compound	space group	case	method	remark	result
Zn5Rh6Nb	Cmmm, no. 65	-	DFT-r2SCAN	-	real part of the dielectric constant at a wavelength of 633 nm 4.6; imaginary part of the dielectric function at 633 nm 23
MgP4	P21/c, no. 14	-	DFT-HSE06	-	calculated band gap Eg 1.20 eV
SnHfAg2	P4/mmm, no. 123	-	DFT-r2SCAN	-	DOS(EF) 0.37 per eV per atom
CuPd6Ba2Sb	C2/m, no. 12	-	DFT-r2SCAN	-	unscreened plasma energy of the conduction electrons 2.57 eV; lowest unscreened intraband plasma energy over electric-field directions 2.14 eV; solar absorptance αs (opaque) 47 %; T_vis of a 10 nm film 25 %; hyperbolic bandwidth 0.00 eV; interband ε2 averaged over 800–2500 nm 25
Al7Cu4Mg3	C2/m, no. 12	-	DFT-r2SCAN	metallic, and in good metals electrons carry most of the heat	bulk modulus divided by modulus of rigidity 2.05; speed of longitudinal sound waves 6.20 km/s; transverse sound velocity 3.37 km/s; average sound velocity 3.76 km/s; Debye temperature 444 K; amorphous limit of the lattice thermal conductivity 1.1 W m⁻¹ K⁻¹
TiIr6Ga5	Immm	193Ir Mössbauer spectrum	DFT-r2SCAN	-	site-averaged isomer shift δIS (rel. to Ir metal) -0.69 mm/s
In2Ca4N	I41/amd, no. 141	-	DFT-r2SCAN	-	Ca 3d partial density of states at the Fermi level per eV per Ca atom 0.19; In 5s partial density of states at the Fermi level per eV per In atom 0.006; In 5p partial density of states at the Fermi level per eV per In atom 0.54; N 2p partial density of states at the Fermi level per eV per N atom 0.022
AcSm2K3Se6	C2/m, no. 12	-	r2SCAN+rVV10	-	volume per atom 31.1 Å3/atom
NiCo2Fe	P4/mmm, no. 123	-	DFT-r2SCAN	-	interband contribution to ε2 at 3 eV 18; interband contribution to ε2 at 5 eV 4.8
Zn3Ni2Zr3	P-62m, no. 189	-	DFT-r2SCAN	-	Zr 4d electron count per atom (filled states) 3.4; occupied Zr 4d band center relative to the Fermi level -2.22 eV; Ni 3d electron count per atom (filled states) 8.8; occupied Ni 3d band center relative to the Fermi level -2.55 eV; Zn 3d electron count per atom (filled states) 9.9; occupied Zn 3d band center relative to the Fermi level -7.25 eV
CeLi2Cs3Cl9	P-3m1, no. 164	-	r2SCAN+rVV10	-	valence-band separation Ev1 − Ev2 0.00 eV
CoLuH3	Cmcm, no. 63	-	DFT-r2SCAN	-	shortest Co–H bond length 1.57 angstrom; shortest Lu–H bond length 2.20 angstrom
TaCu2F8	P-3m1, no. 164	-	DFT-r2SCAN	-	logarithmic derivative of the magnetic moment with respect to volume -0.19; B 63.3 GPa
Ag2BaSiTe2Se2	C2, no. 5	-	r2SCAN+rVV10	-	bulk modulus divided by modulus of rigidity 2.31; speed of longitudinal sound waves 2.99 km/s; transverse sound velocity 1.57 km/s; average sound velocity 1.75 km/s; Debye temperature 171 K; amorphous limit of the lattice thermal conductivity 0.37 W m⁻¹ K⁻¹
Ag2ScSi2	I4/mmm, no. 139	-	DFT-r2SCAN	-	elastic tensor component C11 147 GPa; elastic tensor component C12 88.9 GPa; elastic tensor component C13 83.3 GPa; elastic tensor component C33 185 GPa; elastic tensor component C44 49.2 GPa; elastic tensor component C66 49.3 GPa
AuCeCsTe3	Cmcm, no. 63	-	r2SCAN+rVV10	-	CBM effective mass 41.00 mₑ
V3OF11	Pc, no. 7	-	r2SCAN+U+rVV10	-	hole density-of-states effective mass 13 mₑ; 300 K effective density of valence-band states NV 1.2e+21 cm⁻³; spacing between the uppermost valence band and the next one of like spin 0.02 eV
In2CaP2	R-3m, no. 166	-	r2SCAN+rVV10	-	energy above the hull (EAH) 0.0 meV atom⁻¹; atomization energy per atom 3.69 eV/atom; crystal density 4.49 g/cm^3
Li9Mg3P4O16F3	P63, no. 173	-	r2SCAN+SOC	-	SOC-induced valence-band spin splitting 0.00 meV; conduction-band spin splitting 0.00 meV
WTa3	P4/mmm, no. 123	-	DFT-r2SCAN	metallic, and in good metals electrons carry most of the heat	electronic thermal conductivity from the Wiedemann–Franz law at 300 K 66 W m⁻¹ K⁻¹; bulk modulus divided by modulus of rigidity 3.28; speed of longitudinal sound waves 4.31 km/s; transverse sound velocity 2.01 km/s; average sound velocity 2.26 km/s; Debye temperature 260 K; amorphous limit of the lattice thermal conductivity 0.69 W m⁻¹ K⁻¹
InNaK2Sb2	Cmce, no. 64	-	r2SCAN+rVV10	-	n-type DOS effective mass 0.29 mₑ; Nc at 300 K 4e+18 cm⁻³; splitting between the lowest and second-lowest conduction bands 0.00 eV; valence-band hole effective mass 0.79 mₑ; hole density-of-states effective mass 1.6 mₑ; 300 K effective density of valence-band states NV 5.1e+19 cm⁻³
PuLiCl5	C2/c, no. 15	-	r2SCAN+rVV10	-	energy above the hull (EAH) 70 meV atom⁻¹; atomization energy per atom 3.77 eV/atom; crystal density 3.55 g/cm^3; formation energy with SOC -2.086 eV/atom
InGeMoO6	P42nm, no. 102	-	r2SCAN+U	-	mn* parallel to the (001) plane 1.7 mₑ; c-axis electron effective mass 31 mₑ
In3V2Nb4C3	C2/c, no. 15	-	DFT-r2SCAN	-	DOS(EF) 0.51 per eV per atom